According to GGA-PBEsol, monoclinic In2GaAlAs4 (space group Cm) (on the lattice of In2GaAlP4) has a minimum optical phonon frequency ω_min at the Γ point (imaginary modes negative) of 27.73 cm^-1.
According to GGA-PBEsol, rhombohedral ordered In0.5Al0.5P (space group R3m) (at 8 GPa) has a minimum optical phonon frequency ω_min at the Γ point (imaginary modes negative) of 56.99 cm^-1.
At the GGA-PBEsol level, rhombohedral ordered Mg0.5Cd0.5Te (space group R3m) (+1.5% biaxial strain in the (0001) plane) shows a minimum optical phonon frequency ω_min at the Γ point (imaginary modes negative) of 32.59 cm^-1.
At the GGA-PBEsol level, PtTe (space group P42/mmc) shows a minimum optical phonon frequency ω_min at the Γ point (imaginary modes negative) of 78.15 cm^-1.
At the GFN1-xTB (tight binding) level, Ge3Si (space group P-3m1) (+1.6% uniaxial strain along [0001], other dimensions held) shows a minimum optical phonon frequency ω_min at the Γ point (imaginary modes negative) of 47.55 cm^-1.
According to EAM (force field), orthorhombic TaW (space group Cmmm) (+3% uniaxial strain along [100], other dimensions held) has a minimum optical phonon frequency ω_min at the Γ point (imaginary modes negative) of 103.8 cm^-1.
At the SevenNet-0 (machine-learned potential) level, delta-WN (-1.6% uniaxial strain along [1-100]) shows a minimum optical phonon frequency ω_min at the Γ point (imaginary modes negative) of 301.3 cm^-1.